DFT results

Calculations on black orthorhombic CsPbI₃ ((001) in-plane biaxial strain of +1%) with r2SCAN meta-GGA (remark: without LO-TO splitting) yield a highest phonon wavenumber at q = 0 (without LO–TO splitting) of 115 cm^-1.

With r2SCAN meta-GGA, we obtain for In₆NP₂As₃ (P3m1) ((0001) in-plane biaxial strain of +2%) a minimum optical phonon frequency ω_min at the Γ point (imaginary modes negative) of 29.70 cm^-1.

Calculations on BeZn₂STeSe (C2) with r2SCAN meta-GGA yield a reciprocal of the direction-averaged inverse hole effective mass of 0.342 m_e, a maximum zone-centre phonon frequency ω_max of the modelled cell of 501.8 cm^-1 and an enthalpy of mixing ΔH_mix from the Imm2 end members BeZn₂SSe₂ and BeZn₂STe₂ of 9.555 meV atom⁻¹.

Calculations on MnZn₃Se₄ (P4̄2m) with HISS yield a me* of 0.17 m_e.

With MACE-MPA-0 (machine-learned potential), we obtain for Hf₂CSb (P6₃/mmc) an elastic stiffness constant C44 of 105.8 GPa, a Poisson's ratio (Hill) of 0.290, a vL (polycrystal) of 4.952 km s⁻¹, a transverse elastic wave velocity in the polycrystal of 2.694 km s⁻¹ and a θD from elastic constants of 345.7 K.

Calculations on Hf3Pt3Ge2C (I-4m2) (on the lattice of Ti3Pt3Ge2C) with GGA-PBEsol yield a computed smallest direct gap of 0.342 eV.

Calculations on AuPN₂ (I4̄2d) with GGA-PBEsol (remark: doubtful) yield an ε(0) of 16.9.

With r2SCAN meta-GGA, we obtain for ScPtPd₂ (P4/mmm) (10 GPa) a volume per atom of 14.9 Å^3/atom.

Calculations on Ti₂In (Cmcm) with HSE06 hybrid DFT yield an enthalpy of formation of -0.17 eV per atom.

With PET-OMAD-S (machine-learned potential), we obtain for Au₃NbSe₃Te (R3m) a minimum optical phonon frequency ω_min at the Γ point (imaginary modes negative) of 28.93 cm^-1.

With r2SCAN meta-GGA, we obtain for TaNbAs₂P₂ (P1̄) an enthalpy of formation of -0.66 eV per atom.

With SevenNet-0 (machine-learned potential), we obtain for Ag₆CuNiIn₄ (Cm) a volume per atom of 18.3 Å^3/atom.

With r2SCAN meta-GGA, we obtain for Ta₂V₂WFe (P4mm) (remark: doubtful) a minimum optical phonon frequency ω_min at the Γ point (imaginary modes negative) of 69.24 cm^-1.

With r2SCAN+SOC, we obtain for PtMn (Pm3̄m) (at the lattice parameters of NiMn) a net magnetic moment μ of 2.23 Bohr magnetons per atom.

With MACE-MPA-0 (machine-learned potential), we obtain for HfTiMoPt (I4/mmm) a volume per atom of 17.0 Å^3/atom.

With MACE-MPA-0 (machine-learned potential), we obtain for TaZnGaSi (I4̄m2) a volume per atom of 14.9 Å^3/atom.

With r2SCAN+D3(BJ), we obtain for Zr₃S₃SeTe₂ (Cm) a minimum first-shell distance around Zr of 2.551 Å and a longest Zr bond length in the first coordination shell of 2.949 Å.

With BEEF-vdW, we obtain for NaLuTe2 (P-3m1) an enthalpy of formation of -1.25 eV per atom.

With SOGGA, we obtain for In₂CO (I4̄2d) a volume per atom of 16.1 Å^3/atom.

Calculations on Zr₄CN (Cmmm) with HSE06 hybrid DFT yield a minimum optical phonon frequency ω_min at the Γ point (imaginary modes negative) of 78.76 cm^-1.

With DFT-LDA, we obtain for GaAlBP3 (P3m1) a me* of 0.39 m_e.

Calculations on Ta₃S₂ (I4/mmm) with r2SCAN+D3(BJ) yield an enthalpy of formation of -0.80 eV per atom.

Calculations on Rh₃Pt (I4/mmm) with HSE06 hybrid DFT yield an electronic DOS in a window of about ±0.2 eV centered on the Fermi energy of 1.005 states/eV per atom and a mean Fermi speed of 5.401 10⁵ m/s.

Calculations on Li₂NaTa₃O₉ (P3̄m1) with GGA-PBEsol yield a minimum optical phonon frequency ω_min at the Γ point (imaginary modes negative) of -118.1 cm^-1, an average electronic part of the relative permittivity of 5.106, a polarization-averaged long-wavelength refractive index of 2.260 and a signed birefringence (nε − nω) of -0.011.